tetragonal Tl₄PbTe₃ (#140); r²SCAN+rVV10; me* (DOS) 0.13 m_e; CB effective density of states at 300 K 1.2e+18 cm⁻³; ΔE to next CB 0.47 eV; hole mass 0.24 m_e; hole density-of-states effective mass 0.24 m_e; effective DOS Nv (T = 300 K) 2.9e+18 cm⁻³
C8H28Cu2N12O6S6 (P-1); r²SCAN+rVV10; me* (DOS) 15 m_e; CB effective density of states at 300 K 1.5e+21 cm⁻³; ΔE to next CB 0.60 eV; hole density-of-states effective mass 14 m_e; effective DOS Nv (T = 300 K) 1.3e+21 cm⁻³; E(VB) − E(VB−1) 0.25 eV
triclinic MgMo₂O₂(PO₄)₂ (#1); r²SCAN+U; me* (DOS) 7.3 m_e; CB effective density of states at 300 K 4.9e+20 cm⁻³; splitting between the lowest CB and the next like-spin CB 0.15 eV; hole mass 2.1 m_e; hole density-of-states effective mass 7.5 m_e; effective DOS Nv (T = 300 K) 5.1e+20 cm⁻³
La2CuO4 (Cmce); r²SCAN; me* (DOS) 3.9 m_e; CB effective density of states at 300 K 1.9e+20 cm⁻³; splitting between the lowest CB and the next like-spin CB 0.00 eV; hole mass 1.3 m_e; hole density-of-states effective mass 4.0 m_e; effective DOS Nv (T = 300 K) 2e+20 cm⁻³
tetragonal AgMgPO₄ (#82); r²SCAN; me* (DOS) 0.51 m_e; CB effective density of states at 300 K 9.1e+18 cm⁻³; ΔE to next CB 4.89 eV; hole mass 8.2 m_e; hole density-of-states effective mass 13 m_e; effective DOS Nv (T = 300 K) 1.2e+21 cm⁻³
LiGdSe2 (R-3m); r²SCAN; me* (DOS) 1.3 m_e; CB effective density of states at 300 K 3.6e+19 cm⁻³; splitting between the lowest CB and the next like-spin CB 0.00 eV; hole mass 0.84 m_e; hole density-of-states effective mass 2.2 m_e; effective DOS Nv (T = 300 K) 8.2e+19 cm⁻³
monoclinic Cs₂CdNp₂S₆ (#12); r²SCAN+rVV10; me* (DOS) 9.6 m_e; CB effective density of states at 300 K 7.5e+20 cm⁻³; splitting between the lowest CB and the next like-spin CB 0.02 eV; hole mass 13 m_e; hole density-of-states effective mass 13 m_e; effective DOS Nv (T = 300 K) 1.2e+21 cm⁻³
Fr4H3F (Pm-3m); r²SCAN+rVV10; me* (DOS) 0.38 m_e; CB effective density of states at 300 K 5.8e+18 cm⁻³; ΔE to next CB 0.32 eV; hole mass 0.59 m_e; hole density-of-states effective mass 1.2 m_e; effective DOS Nv (T = 300 K) 3.2e+19 cm⁻³
Ag2MgSiS4 (I-4); r²SCAN; me* (DOS) 0.26 m_e; CB effective density of states at 300 K 3.3e+18 cm⁻³; ΔE to next CB 0.76 eV; hole mass 1.5 m_e; hole density-of-states effective mass 3.4 m_e; effective DOS Nv (T = 300 K) 1.6e+20 cm⁻³
triclinic CaHf₁₅O₃₁ (#1); r²SCAN; me* (DOS) 3.3 m_e; CB effective density of states at 300 K 1.5e+20 cm⁻³; ΔE to next CB 0.83 eV; hole mass 3.8 m_e; hole density-of-states effective mass 5.4 m_e; effective DOS Nv (T = 300 K) 3.1e+20 cm⁻³
orthorhombic AuClF₂ (#52); r²SCAN+rVV10; me* (DOS) 2.5 m_e; CB effective density of states at 300 K 9.9e+19 cm⁻³; ΔE to next CB 0.13 eV; hole mass 3.2 m_e; hole density-of-states effective mass 3.0 m_e; effective DOS Nv (T = 300 K) 1.3e+20 cm⁻³
monoclinic C₉H₃N₃ (#4); r²SCAN+rVV10; me* (DOS) 3.1 m_e; CB effective density of states at 300 K 1.3e+20 cm⁻³; ΔE to next CB 0.01 eV; hole mass 4.8 m_e; hole density-of-states effective mass 6.6 m_e; effective DOS Nv (T = 300 K) 4.3e+20 cm⁻³
orthorhombic Na₂SeO₄ (#70); r²SCAN; me* (DOS) 0.54 m_e; CB effective density of states at 300 K 9.8e+18 cm⁻³; ΔE to next CB 1.75 eV; hole mass 6.5 m_e; hole density-of-states effective mass 11 m_e; effective DOS Nv (T = 300 K) 9.8e+20 cm⁻³
monoclinic K₂CeCu₂Se₄ (#12); r²SCAN+rVV10; me* (DOS) 25 m_e; CB effective density of states at 300 K 3.1e+21 cm⁻³; ΔE to next CB 0.01 eV; hole mass 1.3 m_e; hole density-of-states effective mass 4.1 m_e; effective DOS Nv (T = 300 K) 2.1e+20 cm⁻³
monoclinic CoGeS (#4); r²SCAN; me* (DOS) 9.2 m_e; CB effective density of states at 300 K 7e+20 cm⁻³; ΔE to next CB 0.00 eV; hole mass 1.1 m_e; hole density-of-states effective mass 1.9 m_e; effective DOS Nv (T = 300 K) 6.6e+19 cm⁻³
(Cl3)(AsF6) (P21/c); r²SCAN+rVV10; me* (DOS) 18 m_e; CB effective density of states at 300 K 1.9e+21 cm⁻³; ΔE to next CB 0.00 eV; hole mass 20 m_e; hole density-of-states effective mass 13 m_e; effective DOS Nv (T = 300 K) 1.1e+21 cm⁻³
trigonal CsNaSnBr₆ (#149); r²SCAN+rVV10; me* (DOS) 1.2 m_e; CB effective density of states at 300 K 3.3e+19 cm⁻³; ΔE to next CB 3.35 eV; hole mass 17 m_e; hole density-of-states effective mass 21 m_e; effective DOS Nv (T = 300 K) 2.5e+21 cm⁻³
triclinic ZnAl₂TeSe₃ (#1); r²SCAN+rVV10; me* (DOS) 0.27 m_e; CB effective density of states at 300 K 3.4e+18 cm⁻³; ΔE to next CB 0.36 eV; hole mass 0.89 m_e; hole density-of-states effective mass 2.7 m_e; effective DOS Nv (T = 300 K) 1.1e+20 cm⁻³
Zn2InVO6 (C2/c); r²SCAN; me* (DOS) 2.2 m_e; CB effective density of states at 300 K 8.3e+19 cm⁻³; ΔE to next CB 0.01 eV; hole mass 3.8 m_e; hole density-of-states effective mass 6.6 m_e; effective DOS Nv (T = 300 K) 4.3e+20 cm⁻³
monoclinic C₂₀H₁₉Br (#7); r²SCAN+rVV10; me* (DOS) 2.7 m_e; CB effective density of states at 300 K 1.1e+20 cm⁻³; ΔE to next CB 0.04 eV; hole mass 17 m_e; hole density-of-states effective mass 13 m_e; effective DOS Nv (T = 300 K) 1.2e+21 cm⁻³
triclinic C₂₁H₁₆NOP (#2); r²SCAN+rVV10; me* (DOS) 11 m_e; CB effective density of states at 300 K 9.2e+20 cm⁻³; ΔE to next CB 0.08 eV; hole mass 9.7 m_e; hole density-of-states effective mass 7.2 m_e; effective DOS Nv (T = 300 K) 4.8e+20 cm⁻³
monoclinic C₈H₁₀Ag₂N₆O₄S (#15); r²SCAN+rVV10; me* (DOS) 9.0 m_e; CB effective density of states at 300 K 6.8e+20 cm⁻³; ΔE to next CB 0.00 eV; hole mass 3.1 m_e; hole density-of-states effective mass 5.6 m_e; effective DOS Nv (T = 300 K) 3.3e+20 cm⁻³
monoclinic Na₃NdBi₂S₆ (#12); r²SCAN; me* (DOS) 1.6 m_e; CB effective density of states at 300 K 5.2e+19 cm⁻³; ΔE to next CB 0.66 eV; hole mass 0.78 m_e; hole density-of-states effective mass 1.5 m_e; effective DOS Nv (T = 300 K) 4.6e+19 cm⁻³
monoclinic Y₅O₄(SeO₃)₂Br₃ (#12); r²SCAN; me* (DOS) 3.3 m_e; CB effective density of states at 300 K 1.5e+20 cm⁻³; ΔE to next CB 0.21 eV; hole mass 7.2 m_e; hole density-of-states effective mass 9.9 m_e; effective DOS Nv (T = 300 K) 7.8e+20 cm⁻³